product complex of the gas-phase protolysis W((CH3)3CN)2(N(CH3)2)2 + N2H4 → W((CH3)3CN)2(N(CH3)2)(NH2NH) + HN(CH3)2, singlet spin state; ωB97M-V//ωB97X-D3(BJ) (remark: not checked against measurements); enthalpy at 298 K with respect to the infinitely separated reactants -38.2 kJ/mol
interstitial H in amorphous In-W-Zn-O with an In:W:Zn atomic ratio of 3:1:2, mean over 4 sites with 3 In around the hydroxyl's O, Fermi level at the conduction band minimum, against ½H2; HSE06 (remark: a learned potential made the glass; not checked against measurements; single trapped electrons weren't searched, and may be lower in hybrids); charged-state formation energy (q = +1) -0.47 eV
Sb on Si's site near the interface of SiO2 on Si0.75Ge0.25(001) strained to Si, site in the amorphous SiO2 film, 1.7 Å off interface 1, CN = 4 (O); HSE06 (remark: one site in one model; includes a wider rearrangement of the stack; this method missed its lab check); optical (vertical) defect level for charge +1 → 0, referenced to the valence band edge of Si0.75Ge0.25 0.69 eV; Franck-Condon shift in the final state of the +1 → 0 charge transition 0.63 eV; configuration coordinate displacement ΔQ for the +1/0 transition 5.2 amu^½ Å
β-Ga2O3 [C2/m], F on O's site next to Zn on Ga's site, charge +1, spin 1/2, on the Ga site with 4 O at a mean 1.84 Å and the O site with 3 Ga at a mean 1.91 Å, about C1 symmetry, nucleus: Ga with 4 O at 1.82 to 1.88 Å, 3.21 Å from the atom with the most spin; r2SCAN on HSE06 geometries (remark: the isotropic part lacks core polarization; in a test radical the isotropic part was over 25% off the all-electron value); ⁶⁹Ga isotropic hyperfine coupling -35.5 MHz; Ga-69 dipolar hyperfine constant A_dip (A∥ = A_iso + 2A_dip) 0.79 MHz
6-cation-layer rutile (P42/mnm) TiO2(110) slab in vacuum, 1 Al (on Ti) + 1 H (interstitial) per 38 Å² 2×1 cell, clean faces, dopants at the film centre; one-shot HSE06 on r2SCAN+rVV10 orbitals and geometries (remark: not checked against measurements; one-shot gaps come out too wide in this compound; the k-mesh can miss a band edge); electron affinity referenced to the higher of the slab's two vacuum levels 4.59 eV; EA (lower-vacuum-level face) 4.39 eV; theoretical band-gap energy (counting any surface states) 3.82 eV
Sn at the [1-100](11-23) STGB in hcp Ru (tilt axis [1-100], boundary plane (11-23)), solute concentration at the boundary of 1 atom/0.83 nm²; PBEsol (remark: the same calculation in r2SCAN missed its lab check); impurity segregation energy from substitutional solution in bulk ruthenium, energetically most favourable site (negative if bound) -1.39 eV
Si dangling bond back-bonded to three O atoms near the interface of SiO2 on Si0.5Ge0.5(001) strained to Si, 3.6 Å into the amorphous SiO2 from interface 2, total charge 0, reaction: Si-Cl + H2O → Si-OH + HCl; r2SCAN+rVV10 (remark: one path at one site in one model; the reactants have a lower arrangement; not checked against measurements); forward barrier height 1.13 eV; reaction energy, ΔE -0.18 eV
CH3N(a) → CH3(a) + N(a) on the Pt(111) facet; optB88-vdW//rev-vdW-DF2 (remark: the same calculation in rev-vdW-DF2 missed its lab check); activation barrier relative to the adsorbed reactant 1.79 eV
gaseous WOS2, name: oxodisulfidotungsten; G0W0@ωB97X-D3(BJ)//ωB97X-D3(BJ) (remark: not checked against measurements); electron binding energy of occupied level 7, numbered downward from the highest with degenerate levels taken together 13.5 eV; electron binding energy of occupied level 8, numbered downward from the highest with degenerate levels taken together 13.8 eV; electron binding energy of occupied level 9, numbered downward from the highest with degenerate levels taken together 20.9 eV; electron binding energy of occupied level 10, numbered downward from the highest with degenerate levels taken together 28.5 eV
amorphous InGaO_x (In/Ga = 2/1), O atom (bonded to 1 In and 3 Ga; to 3 Ga without the defect; 2.79 Å from the defect) at an O vacancy holding one H (charge -1; as H on metal; the missing O was bonded to 2 In and 2 Ga; nearest metals In at 1.9 Å, Ga at 1.9 Å, Ga at 2.1 Å, In at 2.6 Å and Ga at 3.5 Å); LAK on r2SCAN geometries (remark: such values missed their lab check; a learned potential made the glass; metals trap two of the electrons, and in HSE06 such forms are almost never as stable as charge +1); C_Q(¹⁷O) 2.46 MHz
monoclinic ZrO2 [P21/c], Ni on Zr's site, net spin 2 μB at charge 0 and 1 μB at charge -1; HISS (remark: the same atoms are lower as another defect; a lower electronic state was found; such values missed their lab check); emission linewidth at 0 K for electron capture by the 0 charge state 0.58 eV
a shorted capacitor of tetragonal (P42/nmc) HfO2 (100) between N-ended TiN(111) electrodes, 8 cation planes thick, clamped to the polar phase's lattice, pseudocubic indices, fourfold axis in the plane along the polar phase's long axis, rock-salt TiN strained to fit the film, abrupt single-domain model; LDA on r2SCAN+rVV10 geometries (remark: not checked against measurements; an electrode reconstructed; an electrode reconstructed in the reference capacitor); E(capacitor) − E(same capacitor, polar film) 155 meV per formula unit; part of the energy relative to the polar capacitor that comes from the two interfaces and the field 0.73 J m⁻²
H2S/zb-ZnS(110) (one molecule per top-layer Zn, 1/3 dissociated into SH and H), band of the S-H stretch of hydrogen-bonded SH2 bonded to Zn (the higher in wavenumber of 2 such; one mode per cell) at the reacting site before the step S-H* + HfCl4 → S-HfCl3* + HCl, computational cell 1.2 nm² in area; PBEsol (remark: not checked against measurements; rough, from few k-points); per-cell infrared absorption intensity summed over x and y in the surface plane 1900 km/mol
(101) surface of α-cristobalite SiO2 with 4.9 Q³ silanols/nm², band of the Hf-O stretch of OH bonded to Al and Hf (mixed with the Al-O stretch of OH bonded to Al and Hf; one mode per cell) at the reacting site after the step Hf-O-H* + AlMe3 → Hf-O-AlMe2* + CH4 (earlier: HfCl4 binds at O-H and loses Cl as HCl, then H2O replaces the grafted group's Cl with OH, releasing HCl (three times)), computational cell 1.6 nm² in area; PBEsol (remark: such values missed their lab check in r2SCAN+rVV10; the product may have lower forms); harmonic vibrational wavenumber ν̃ 508 cm⁻¹
bilayer of GaSe-type GaInTe2 (Te-Ga-In-Te from the bottom) on GaSe-type GaInTe2 (Te-In-Ga-Te from the bottom) sliding from AbbA BccB to AbbA CaaC stacking, site order: bottom to top, uppercase = anion; r2SCAN+rVV10 (remark: not checked against measurements; the shear stress is rough); maximum shear stress along the interlayer sliding path 295 MPa
splitting of CH3OH* into CH3* and OH* on the Ni2Al3(10-11) surface with aluminum as the outermost layer; RPBE//rev-vdW-DF2 (remark: not checked against measurements); ΔrE for separately adsorbed species -2.25 eV